Simulation summary

Within r2SCAN, Ta2CrB2 in P4/mbm is found to have a resistivity–mean free path product along the worst axis of 34.4 ×10⁻¹⁶ Ω m². Within r2SCAN+rVV10, orthorhombic NaLiPo in Pnma, #62 is found to have an electron density-of-states effective mass of 0.15 m_0, a 300 K effective density of conduction-band states N$_C$ of 1.4e+18 per cm³, an energy distance from the lowest conduction band to the next of 1.27 eV, a valence-band hole effective mass of 0.70 m_0, a hole DOS effective mass of 1.1 m_0 and an effective valence band density of states (300 K) of 3e+19 per cm³. monoclinic LiCa$_2$AcSe$_4$ in P2/m, #10 was studied in r2SCAN+rVV10, where its per-atom electron population of the occupied Ac(6d) states equals 1.9, its per-atom electron population of the occupied Ac(5f) states equals 0.5, its VBM-referenced center of mass of the occupied Ac 5f partial DOS equals -2.27 eV, its per-atom electron population of the occupied Se(4p) states equals 5.1 and its VBM-referenced center of mass of the occupied Se 4p partial DOS equals -1.47 eV. Ba4ZnGa in P4/mmm was studied in r2SCAN+rVV10, where its resistivity–mean free path product along the worst axis equals 107 ×10⁻¹⁶ Ω m² and its current spin polarization equals -8 %. Within r2SCAN, K4ZnO3 in P-1 is found to have an enthalpy of formation of -1.39 eV/atom. Within r2SCAN, rhombohedral Li$_4$Sm$_3$HoSe$_8$ in R$\bar{3}$m, #166 is found to have an enthalpy of formation of -1.95 eV/atom. Ho7PtI12 in R-3 was studied in r2SCAN+rVV10 (remark: 4f levels left out; 4f moments left out), where its calculated direct band gap deformation potential ∂E$_g$,dir/∂ln V equals -0.39 eV, its volume dependence of the magnetic moment, ∂ln m/∂ln V equals 0.42 and its bulk modulus B equals 25.3 GPa. Within r2SCAN+rVV10, monoclinic Li$_2$TeO$_3$ in C2/c, #15 is found to have an enthalpy of formation of -1.80 eV/atom. C18H16Cl2N4O2S2 in P-1 was studied in r2SCAN+rVV10, where its ratio of bulk to shear moduli (K/G) equals 1.87, its compressional wave velocity equals 3.79 km s⁻¹, its transverse acoustic velocity equals 2.12 km s⁻¹, its average sound speed v$_{avg}$ equals 2.36 km s⁻¹, its Debye temperature (Θ$_D$) equals 321 K and its minimum lattice thermal conductivity equals 0.94 W/m-K. Within r2SCAN, orthorhombic Sr$_6$Zn$_5$Ga in Cmmm, #65 is found to have a resistivity–mean free path product along the worst axis of 20.5 ×10⁻¹⁶ Ω m². SrCo2P4 in I4/mmm was studied in r2SCAN, where its calculated band gap equals 0.00 eV. orthorhombic Pd$_2$Pt$_3$Al$_3$ in Immm, #71 was studied in r2SCAN, where its resistivity–mean free path product along the worst axis equals 16.8 ×10⁻¹⁶ Ω m².